Simulation summary

We ran v2-sregTM on orthorhombic HfMoO8V2(1 0 0) surface (Cmm2) (9.8 Å thin film) and found that its magnetization M is 0.2 μB/atom.
When rhombohedral Fe4Mn3(11-20) surface (R3m) (6.1 Å thin film) is calculated with DFT-PBEsol (remark: not the ground state; doubtful), the magnetization M is 1.1 μB/atom.
We ran DFT-r2SCAN on tetragonal CoPt3(1 0 0) surface (I4/mmm) (3.8 Å thin film) and found that its magnetization M is 0.8 μB/atom.
When orthorhombic O4TiV (P212121) is calculated with HSE12s, the magnetization M is 0.2 μB/atom.
We ran DFT (LDA) on tetragonal As2CaCo2(1 0 0) surface (P4/nmm) (4.0 Å thin film) and found that its magnetization M is 0.2 μB/atom.
When the (100) surface of Na3CrO4 (I-42m) (10.0 Å film) is calculated with DFT-HSE06, the magnetization M is 0.1 μB/atom.
When orthorhombic Cs2MnO4Rb(1 0 0) surface (Imm2) (15.7 Å thin film) is calculated with HISS, the magnetization M is 0.2 μB/atom.
We ran SOGGA on L21 AlCo2Nb(1 1 0) surface (6.3 Å thin film) and found that its magnetization M is 0.0 μB/atom.
We ran PBEsol+SOC on trigonal Co2FeMnNi8 (P-31m) and found that its magnetization M is 1.2 μB/atom.
When hexagonal Co3Ta(0001) surface (P63/mmc) (10.3 Å thin film) is calculated with DFT-r2SCAN, the magnetization M is 0.6 μB/atom.
When orthorhombic B4OsPu (Cmmm) is calculated with PBEsol+SOC (remark: not the ground state), the magnetization M is 0.6 μB/atom.
We ran vdW-DF-cx on Ti4Mn3Ir (Pmmm) and found that its magnetization M is 0.1 μB/atom.
We ran DFT-PBEsol on monoclinic Co2La2Mg3(1 0 0) surface (C2/m) (9.9 Å thin film) and found that its magnetization M is 0.0 μB/atom.
When trigonal BaCoO6Os(11-20) surface (P312) (10.2 Å thin film) is calculated with r2SCAN+rVV10, the magnetization M is 0.1 μB/atom.
When tetragonal Hg5Mn2(1 0 0) surface (P4/mbm) (4.9 Å thin film) is calculated with HSEsol, the magnetization M is 1.3 μB/atom.
When tetragonal FeNaP(1 0 1) surface (P4/nmm) (6.5 Å thin film) is calculated with DFT-r2SCAN, the magnetization M is 0.4 μB/atom.
We ran DFT-HSE06 on orthorhombic AlMnSi(0 1 0) surface (Pnma) (4.5 Å thin film) (remark: doubtful) and found that its magnetization M is 0.7 μB/atom.
We ran MVS on monoclinic Al7Co2Fe2(1 0 0) surface (C2/m) (8.9 Å thin film) and found that its magnetization M is 0.6 μB/atom.
We ran DFT-HSE06 on a (10-10) slab of As2MnSc6 (approximately 12 Å thick, indexed in the ordered unit cell, with Ti on the outermost Sc sites) and found that its magnetization M is 0.0 μB/atom.
When trigonal Co3Ni2Pd(11-20) surface (P3m1) (6.3 Å thin film) is calculated with r2SCAN+rVV10, the magnetization M is 1.3 μB/atom.
We ran DFT (LDA) on rhombohedral Co4Ir3(11-20) surface (R-3m) (3.9 Å thin film) and found that its magnetization M is 1.0 μB/atom.
When tetragonal Cr2LaP2 (I4/mmm) is calculated with rMS-RPBEl, the magnetization M is 0.5 μB/atom.
We ran DFT-r2SCAN on tetragonal CuMn4Ti5 (P4/mmm) (remark: doubtful) and found that its magnetization M is 0.3 μB/atom.
When a (001) slab of CaO3Ru (approximately 8 Å thick, with Se on the outermost O sites) is calculated with optPBE-vdW, the magnetization M is 0.1 μB/atom.
We ran DFT-PBEsol on tetragonal EuIr2Si2(1 0 0) surface (I4/mmm) (6.1 Å thin film) and found that its magnetization M is 1.3 μB/atom.
When a (100) film of LaSnO (about 10 Å thick (on the ordered crystal's own axes), with Gd for the outermost La) is calculated with DFT-r2SCAN, the magnetization M is 0.9 μB/atom.
We ran DFT-HSE06 on monoclinic B4Mn3 (C2/m) and found that its magnetization M is 1.3 μB/atom.
When MnNiSe3 (R-3) is calculated with DFT-HSE06 (remark: doubtful), the magnetization M is 0.3 μB/atom.
We ran DFT-r2SCAN on monoclinic MnSn2Te4(1 1 0) surface (C2/m) (11.7 Å thin film) and found that its magnetization M is 0.5 μB/atom.
We ran HSEsol on a (100) slab of AsCoHfZr (approximately 10 Å thick, indexed in the ordered unit cell, with P on the outermost As sites) and found that its magnetization M is 0.1 μB/atom.
When orthorhombic Co6Mn5Si (Immm) is calculated with DFT-PBEsol, the magnetization M is 1.7 μB/atom.
We ran DFT-r2SCAN on tetragonal In5Sc4Ti(1 1 0) surface (P4/mmm) (6.6 Å thin film) and found that its magnetization M is 0.1 μB/atom.